DFT results

Formula & Space group & Case & experiment & Functional & Remark & Energy of formation [eV/atom] \\
\hline
MgSnO$_2$ & - & atomically thin sheet & - & DFT-PBEsol & - & -1.8 \\
SnGe$_7$ & Pmm2 & - & - & LAK & doubtful: it includes the strain energy of another functional's geometry & 0.1 \\
RhCu & P$\bar{6}$m2 & - & - & DFT-PBE & - & 0.1 \\
Na$_2$PO$_8$Cl & P3 & - & - & DFT (LDA) & doubtful: it includes the strain energy of another functional's geometry & -1.2 \\
zinc-blende SiC & - & - & formation enthalpy = -62.7 kJ/mol (3C, 298 K) & DFT (LDA) & doubtful: it includes the strain energy of another functional's geometry & -0.3 \\
Ru$_2$CoNiAl$_4$ & R$\bar{3}$m & - & - & MS2 & doubtful: it includes the strain energy of another functional's geometry & -0.7 \\
Ge$_2$ZrTiO$_6$ & Amm2 & - & - & DFT-PBE & - & -2.3 \\
TaGeSi & P4mm & - & - & MACE-MPA-0 (machine-learned potential) & - & -0.3 \\
KBi$_4$O$_6$I & P6/mmm & - & - & DFT (LDA) & - & -1.1 \\
Ag$_3$PS$_4$ & I$\bar{4}$2m & - & - & DFT-PBEsol & doubtful: it includes the strain energy of another functional's geometry & -0.2 \\
Ag$_5$NiSn$_2$ & Pmm2 & - & - & DFT-PBEsol & - & 0.0 \\
YGa5N6 & P-3m1 & - & - & PET-OMat-S+D3(BJ) (machine-learned potential) & - & -0.4 \\
CoNiCu & P3m1 & - & - & DFT (r2SCAN) & doubtful: it includes the strain energy of another functional's geometry & 0.1 \\
MgCd3Zn2Te6 & P3m1 & - & - & DFT (LDA) & doubtful: it includes the strain energy of another functional's geometry & -0.4 \\
Ge3P4 & Fd-3m & - & - & PET-OMAD-S (machine-learned potential) & - & 0.2 \\
CaCu5-type SrCu5 & P6/mmm & - & - & DFT-PBEsol & - & 0.0 \\